Computed values

PBE0-D3(BJ)/SMD//B3LYP-D4 with no outer waters gives the reaction [SnF(H₂O)₃]⁺ + F⁻ ⇌ [SnF₂(H₂O)] + 2 H₂O in aqueous solution (remark: the same calculation in ωB97M-V/SMD missed its lab check; the method's mean absolute error on like measurements is 8.8 log units) a log10 of the stability constant at 25 °C of 19.9.

LC-ωPBE-D3(BJ)/SMD//B3LYP-D4 with no outer waters predicts that the aqueous equilibrium [Ru(H2O)6]²⁺ + C3H3N2⁻ ⇌ [Ru(C3H4N2)(OH)(H2O)4]⁺ + H2O (ligand, in any protonation state: imidazole) (remark: the same calculation in ωB97M-V/SMD missed its lab check; the method's mean absolute error on like measurements is 8.8 log units) has a log10 of the stability constant at 25 °C of 19.2.

PBE0-D3(BJ)/SMD//B3LYP-D4 with 12 explicit outer waters gives the aqueous equilibrium [Fe(H2O)6]³⁺ + NCS⁻ ⇌ [Fe(NCS)(H2O)5]²⁺ + H2O (ligand, in any protonation state: thiocyanate) (remark: the same calculation in ωB97M-V/SMD missed its lab check; the method's mean absolute error on like measurements is 2.2 log units) a log10 of the stability constant at 25 °C of 2.8.

PBE0-D3(BJ)/SMD//B3LYP-D4 with 12 explicit outer waters gives the aqueous-phase ligand substitution [Cu(H₂O)₆]²⁺ + C₂H₂O₂S²⁻ → [Cu(C₂H₂O₂S)(H₂O)₃] + 3 H₂O (ligand, in any protonation state: thioglycolate) (remark: the same calculation in ωB97M-V/SMD missed its lab check; the method's mean absolute error on like measurements is 2.2 log units) a log10 of the stability constant at 25 °C of 17.6.

PBE0-D3(BJ)/SMD//B3LYP-D4 with 12 explicit outer waters predicts that [Al(H₂O)₆]³⁺(aq) + Br⁻(aq) ⇌ [AlBr(H₂O)₅]²⁺(aq) + H₂O (remark: the same calculation in ωB97M-V/SMD missed its lab check; the method's mean absolute error on like measurements is 2.2 log units) has a log10 of the stability constant at 25 °C of -6.9.

DLPNO-CCSD(T)/CBS//B3LYP-D4 plus ωB97M-V/SMD solvation with no outer waters predicts that the aqueous equilibrium [PbCl3]⁻ + Cl⁻ + H2O ⇌ [PbCl4(H2O)]²⁻ (remark: the same calculation in ωB97M-V/SMD missed its lab check; the method's mean absolute error on like measurements is 9.5 log units) has a log10 of the stability constant at 25 °C of -5.0.

r2SCAN-D4/SMD//B3LYP-D4 with no outer waters gives the anation of [Ga(H₂O)₆]³⁺ by C₆H₄N₃⁻ in aqueous medium to yield [Ga(C₆H₅N₃)(OH)(H₂O)₄]²⁺ and H₂O (ligand, in any protonation state: benzotriazole) (remark: the same calculation in ωB97M-V/SMD missed its lab check; the method's mean absolute error on like measurements is 8.8 log units) a log10 of the stability constant at 25 °C of 16.3.

LC-ωPBE-D3(BJ)/SMD//B3LYP-D4 with no outer waters gives the reaction [Ga(CH₃N₅)(OH)(H₂O)₄]²⁺ + CH₂N₅⁻ ⇌ [Ga(CH₃N₅)₂(OH)₂(H₂O)₂]⁺ + H₂O in aqueous solution (ligand, in any protonation state: 5-aminotetrazolate) (remark: the same calculation in ωB97M-V/SMD missed its lab check; the method's mean absolute error on like measurements is 8.8 log units) a log10 of the stability constant at 25 °C of 10.7.

LC-ωPBE-D3(BJ)/SMD//B3LYP-D4 with no outer waters gives the reaction [Ni(H₂O)₆]²⁺ + C₂H₆O₂ ⇌ [Ni(C₂H₆O₂)(H₂O)₄]²⁺ + 2 H₂O in aqueous solution (ligand, in any protonation state: ethylene glycol) (remark: the same calculation in ωB97M-V/SMD missed its lab check; the method's mean absolute error on like measurements is 8.8 log units) a log10 of the stability constant at 25 °C of 1.9.

LC-ωPBE-D3(BJ)/SMD//B3LYP-D4 with no outer waters gives the aqueous equilibrium [Au(H2O)2]⁺ + SO3²⁻ ⇌ [Au(SO3)(H2O)]⁻ + H2O (ligand, in any protonation state: sulfite) (remark: the same calculation in ωB97M-V/SMD missed its lab check; the method's mean absolute error on like measurements is 8.8 log units) a log10 of the stability constant at 25 °C of 29.8.

ωB97M-V/SMD//B3LYP-D4 with 12 explicit outer waters plus a DLPNO-CCSD(T) correction found without them gives the reaction [Pd(NH₃)₃(H₂O)]²⁺ + NH₃ ⇌ [Pd(NH₃)₄]²⁺ + H₂O in aqueous solution (remark: the same calculation in ωB97M-V/SMD missed its lab check; the method's mean absolute error on like measurements is 2.3 log units; a structure keeps a stray imaginary mode) a log10 of the stability constant at 25 °C of 7.7.

LC-ωPBE-D3(BJ)/SMD//B3LYP-D4 with no outer waters predicts that [Ti(H₂O)₆]³⁺(aq) + F⁻(aq) ⇌ [TiF(H₂O)₅]²⁺(aq) + H₂O (remark: the same calculation in ωB97M-V/SMD missed its lab check; the method's mean absolute error on like measurements is 8.8 log units) has a log10 of the stability constant at 25 °C of 27.3.

ωB97M-V/SMD//B3LYP-D4 with 12 explicit outer waters predicts that the stepwise complex formation equilibrium [BF₃(H₂O)] + F⁻ ⇌ [BF₄]⁻ + H₂O in aqueous medium (remark: this method missed its lab check; the method's mean absolute error on like measurements is 1.8 log units) has a log10 of the stability constant at 25 °C of 4.1 and a standard Gibbs free energy of reaction at 25 °C of -23.4 kJ/mol.

ωB97M-V/C-PCM//B3LYP-D4 with no outer waters predicts that the ligand substitution [Cu(H₂O)₄]⁺ + NCS⁻ → [Cu(NCS)(H₂O)₃] + H₂O in aqueous solution (ligand, in any protonation state: thiocyanate) (remark: the same calculation in ωB97M-V/SMD missed its lab check) has a log10 of the stability constant at 25 °C of 7.3.

ωB97M-V/SMD//B3LYP-D4 with 12 explicit outer waters plus a DLPNO-CCSD(T) correction found without them predicts that the aqueous-phase complexation of [BiF₄(H₂O)]⁻ with F⁻ yielding [BiF₅]²⁻ and H₂O (remark: the same calculation in ωB97M-V/SMD missed its lab check; the method's mean absolute error on like measurements is 2.3 log units) has a log10 of the stability constant at 25 °C of 0.5.

LC-ωPBE-D3(BJ)/SMD//B3LYP-D4 with no outer waters gives the aqueous equilibrium [Ru(H2O)6]³⁺ + C2H3N3 ⇌ [Ru(C2H3N3)(H2O)5]³⁺ + H2O (ligand, in any protonation state: 1,2,4-triazole) (remark: the same calculation in ωB97M-V/SMD missed its lab check; the method's mean absolute error on like measurements is 8.8 log units) a log10 of the stability constant at 25 °C of 10.3.

r2SCAN-D4/SMD//B3LYP-D4 with 12 explicit outer waters predicts that NH₂OH binding to [Fe(H₂O)₆]³⁺ in water (giving [Fe(NH₂OH)(H₂O)₅]³⁺ + H₂O) (ligand, in any protonation state: hydroxylamine) (remark: the same calculation in ωB97M-V/SMD missed its lab check; the method's mean absolute error on like measurements is 1.9 log units) has a log10 of the stability constant at 25 °C of 6.4.

r2SCAN-D4/SMD//B3LYP-D4 with no outer waters gives the aqueous equilibrium [In(H2O)6]³⁺ + C5H10NO2S⁻ ⇌ [In(C5H10NO2S)(H2O)4]²⁺ + 2 H2O (ligand, in any protonation state: L-methioninate) (remark: the same calculation in ωB97M-V/SMD missed its lab check; the method's mean absolute error on like measurements is 8.8 log units) a log10 of the stability constant at 25 °C of 19.1.

PBE0-D3(BJ)/SMD//B3LYP-D4 with 12 explicit outer waters gives the displacement of 2 H₂O from aqueous [Ru(H₂O)₆]³⁺ by one C₅H₇O₂⁻ anion to form [Ru(C₅H₇O₂)(H₂O)₄]²⁺ (ligand, in any protonation state: acetylacetonate) (remark: the same calculation in ωB97M-V/SMD missed its lab check; the method's mean absolute error on like measurements is 2.2 log units) a log10 of the stability constant at 25 °C of 18.0.

ωB97M-V/SMD//B3LYP-D4 with 12 explicit outer waters gives the formation of [Fe(C₆H₄O₂)₂(H₂O)₂]⁻ from [Fe(C₆H₄O₂)(H₂O)₄]⁺ and C₆H₄O₂²⁻ in aqueous solution with release of 2 H₂O (ligand, in any protonation state: catecholate) (remark: this method missed its lab check; the method's mean absolute error on like measurements is 1.8 log units; a ligand is largely a radical, so the oxidation state is only formal) a log10 of the stability constant at 25 °C of 20.3 and a standard Gibbs free energy of reaction at 25 °C of -115.8 kJ/mol.

ωB97M-V/C-PCM//B3LYP-D4 with no outer waters predicts that the anation of [Ga(H₂O)₆]³⁺ by CN⁻ in aqueous medium to yield [Ga(CN)(H₂O)₅]²⁺ and H₂O (ligand, in any protonation state: cyanide) (remark: the same calculation in ωB97M-V/SMD missed its lab check) has a log10 of the stability constant at 25 °C of 16.5.

r2SCAN-D4/SMD//B3LYP-D4 with no outer waters predicts that the aqueous equilibrium [Pd(H2O)4]²⁺ + C2H7NO ⇌ [Pd(C2H7NO)(H2O)2]²⁺ + 2 H2O (ligand, in any protonation state: ethanolamine) (remark: the same calculation in ωB97M-V/SMD missed its lab check; the method's mean absolute error on like measurements is 8.8 log units) has a log10 of the stability constant at 25 °C of 18.1.

ωB97M-V/SMD//B3LYP-D4 with 12 explicit outer waters plus a DLPNO-CCSD(T) correction found without them gives the reaction [Cu(H₂O)₄]⁺ + C₂H₂N₃⁻ ⇌ [Cu(C₂H₃N₃)(OH)] + 3 H₂O in aqueous solution (ligand, in any protonation state: 1,2,4-triazole) (remark: the same calculation in ωB97M-V/SMD missed its lab check; the method's mean absolute error on like measurements is 2.3 log units) a log10 of the stability constant at 25 °C of 10.1.

DLPNO-CCSD(T)/CBS//B3LYP-D4 plus ωB97M-V/SMD solvation with no outer waters predicts that [Bi(H₂O)₈]³⁺(aq) + F⁻(aq) ⇌ [BiF(H₂O)₇]²⁺(aq) + H₂O (remark: the same calculation in ωB97M-V/SMD missed its lab check; the method's mean absolute error on like measurements is 9.5 log units) has a log10 of the stability constant at 25 °C of 23.6.

r2SCAN-D4/SMD//B3LYP-D4 with no outer waters gives the aqueous equilibrium [CuF(H2O)5]⁺ + F⁻ ⇌ [CuF2(H2O)4] + H2O (remark: the same calculation in ωB97M-V/SMD missed its lab check; the method's mean absolute error on like measurements is 8.8 log units) a log10 of the stability constant at 25 °C of 14.2.

r2SCAN-D4/SMD//B3LYP-D4 with no outer waters predicts that NH₃ binding to [Y(H₂O)₈]³⁺ in water (giving [Y(NH₃)(H₂O)₇]³⁺ + H₂O) (remark: the same calculation in ωB97M-V/SMD missed its lab check; the method's mean absolute error on like measurements is 8.8 log units) has a log10 of the stability constant at 25 °C of 1.6.

r2SCAN-D4/SMD//B3LYP-D4 with no outer waters predicts that the displacement of 2 H₂O from aqueous [Ga(H₂O)₆]³⁺ by one C₄H₂O₄²⁻ ion to form [Ga(C₄H₂O₄)(H₂O)₄]⁺ (ligand, in any protonation state: maleate) (remark: the same calculation in ωB97M-V/SMD missed its lab check; the method's mean absolute error on like measurements is 8.8 log units) has a log10 of the stability constant at 25 °C of 21.4.

PBE0-D3(BJ)/SMD//B3LYP-D4 with 12 explicit outer waters predicts that the anation of [Ga(H₂O)₆]³⁺ by NCS⁻ in aqueous medium to yield [Ga(NCS)(H₂O)₅]²⁺ and H₂O (ligand, in any protonation state: thiocyanate) (remark: the same calculation in ωB97M-V/SMD missed its lab check; the method's mean absolute error on like measurements is 2.2 log units) has a log10 of the stability constant at 25 °C of -1.8.

ωB97M-V/SMD//B3LYP-D4 with no outer waters predicts that the displacement of 2 H₂O from aqueous [Ru(H₂O)₆]³⁺ by one C₇H₄O₃²⁻ ion to form [Ru(C₇H₄O₃)(H₂O)₄]⁺ (ligand, in any protonation state: salicylate) (remark: this method missed its lab check; the method's mean absolute error on like measurements is 8.1 log units) has a log10 of the stability constant at 25 °C of 39.0 and a standard Gibbs free energy of reaction at 25 °C of -222.7 kJ/mol.

PBE0-D3(BJ)/SMD//B3LYP-D4 with no outer waters predicts that the formation of [In(C₆H₄O₂)₂(H₂O)₂]⁻ from [In(C₆H₄O₂)(H₂O)₄]⁺ and C₆H₄O₂²⁻ in aqueous solution with release of 2 H₂O (ligand, in any protonation state: catecholate) (remark: the same calculation in ωB97M-V/SMD missed its lab check; the method's mean absolute error on like measurements is 8.8 log units) has a log10 of the stability constant at 25 °C of 29.7.

PBE0-D3(BJ)/SMD//B3LYP-D4 with no outer waters predicts that the reaction [Zn(H₂O)₆]²⁺ + CN⁻ ⇌ [Zn(CN)(H₂O)₅]⁺ + H₂O in aqueous solution (ligand, in any protonation state: cyanide) (remark: the same calculation in ωB97M-V/SMD missed its lab check; the method's mean absolute error on like measurements is 8.8 log units) has a log10 of the stability constant at 25 °C of 11.4.

r2SCAN-D4/SMD//B3LYP-D4 with no outer waters gives C₂H₆O₂ binding to [In(H₂O)₆]³⁺ in water (giving [In(C₂H₆O₂)(H₂O)₅]³⁺ + H₂O) (ligand, in any protonation state: ethylene glycol) (remark: the same calculation in ωB97M-V/SMD missed its lab check; the method's mean absolute error on like measurements is 8.8 log units) a log10 of the stability constant at 25 °C of -0.3.